Computed values

With HSE, we obtain for Rb4MgP2 (R-3m) a mean electron mass of 0.25 electron masses. Calculations on Cs$_{2}$Sb$_{2}$STe$_{2}$Se (P1) with HSE yield a mean electron mass of 0.69 electron masses. With r²SCAN, we obtain for Be2SnGeAs4 (I-4) (remark: doubtful) a mean electron mass of 0.32 electron masses. With HSEsol, we obtain for CuHg$_{2}$GaTeS$_{3}$ (Cm) a mean electron mass of 0.09 electron masses. Calculations on Mg$_{2}$CdZn$_{3}$S$_{6}$ (P3m1) with GGA-PBEsol yield a mean electron mass of 0.19 electron masses. With r²SCAN, we obtain for Sr$_{2}$Ca$_{2}$Bi$_{2}$S (I4/mmm) a mean electron mass of 0.27 electron masses. Calculations on Rb2Na2TiSe4 (C222) with r2SCAN+D3(BJ)-ATM (remark: doubtful) yield a mean electron mass of 2.09 electron masses. Calculations on Li$_{2}$InBS$_{4}$ (I$\bar{4}$) with HSE yield a mean electron mass of 0.42 electron masses. With r2SCAN+D3(BJ)-ATM, we obtain for YSbO4 (I41/amd) a mean electron mass of 0.43 electron masses. With vdW-DF3-opt1, we obtain for RbAlBr$_{5}$Cl (P1) (remark: doubtful) a mean electron mass of 1.23 electron masses. With BEEF-vdW, we obtain for CuHg$_{2}$AlTeS$_{3}$ (P1) (remark: doubtful: the gap is so narrow that the bands may be inverted) a mean electron mass of 0.08 electron masses. With r²SCAN, we obtain for Sr$_{2}$MnMgO$_{2}$Se$_{2}$ (Cm) (remark: doubtful) a mean electron mass of 1.17 electron masses.